[PET-OMat-S (machine-learned potential)] AlGaAs2 (space group P4/mmm): volume = 19.1 Å³/atom
[PBEsol] ordered Ga₀.₇₅Al₀.₂₅N (112̄0) (space group P3m1, no. 156), film 6.3 angstroms in thickness: E_vac − E_VBM = 5.92 eV
[PBE] KYF4 (space group R-3m), (11-20) surface, 6.0 Å film: surface energy per unit area = 0.32 J/m^2
[PBEsol] half-Heusler niobium iron antimonide, Zr replacing Nb (Zr_Nb), doped with 25% zirconium (remark: doubtful): net magnetic moment of the simulation cell (spin only) = 0.209 Bohr magnetons, highest spin moment of any atom = 0.063 Bohr magnetons
[PBEsol] wurtzite cadmium(II) telluride (112̄0) (space group P6₃mc, no. 186), film 6.9 angstroms in thickness: E_vac − E_VBM = 5.47 eV [observed: CdTe (F-43m): ionisation energy 5.8 eV]
[LDA] Pt₂NiCu₉ (space group P4/mmm, no. 123): enthalpy of formation = -0.07 eV atom⁻¹
[PBE+D4] copper monoselenide (CuSe) (space group F4̄3m, no. 216), (110) surface plane, film 5.7 angstroms in thickness: surface energy per unit area = 0.75 J/m^2
[PBEsol] LaPd₂Zn (101̄0) (space group P6₃/mmc, no. 194), film 3.8 angstroms in thickness: surface energy per unit area = 1.52 J/m^2
[MACE-MPA-0 (machine-learned potential)] Al₄PAs₂Sb (space group Pmm2, no. 25): Voigt–Reuss–Hill shear modulus = 33.97 GPa, Hill Young's modulus EH = 88.52 GPa, highest Γ-point phonon frequency of the simulation cell = 392.7 cm⁻¹, Poisson's ratio (Voigt–Reuss–Hill average) = 0.303, Vickers hardness (empirical model) = 5.129 GPa, longitudinal wave velocity of the polycrystalline aggregate = 5.813 km s⁻¹
[r2SCAN] tungsten monophosphide (WP), film, in (100) orientation,, ~9 Å thick: density of electronic states g(E) within roughly 0.2 eV on either side of the Fermi level = 0.519 states/eV per atom
[PBEsol] Sn₃Ge₂Si (112̄0) (space group P3m1, no. 156), H-terminated 8.6 Å slab: E_vac − E_VBM = 4.53 eV
[HSE06@PBE] lanthanum orthotantalate (LaTaO₄) (space group I4̄m2, no. 119), (100) surface plane, film 4.0 angstroms in thickness: E_vac − E_VBM = 7.75 eV
[PBEsol] ordered Sn₀.₅Si₀.₅O₂ (100) (space group P4̄2₁m, no. 113), film 8.9 angstroms in thickness: surface energy per unit area = 1.07 J/m^2
[PBE0@PBE] lithium gallium sulfide (LiGaS₂) (space group Pna2₁, no. 33), (100) surface plane, film 16.4 angstroms in thickness: E_vac − E_VBM = 7.21 eV
[PET-OMat-S (machine-learned potential)] ordered W₀.₂₅Mo₀.₇₅Te₂ (space group Pmm2, no. 25), neutral Te vacancy defect (Vac_Te) (site 3 of 4), 24-atom supercell, referenced to the pure elements (remark: doubtful: it includes the strain energy of another functional's geometry): formation energy E_f = 2.94 eV
[PET-MAD-S 1.6 (machine-learned potential)] alpha-tungstic oxide (100) (space group P4/ncc, no. 130), film 10.5 angstroms in thickness: surface energy per unit area = 0.86 J/m^2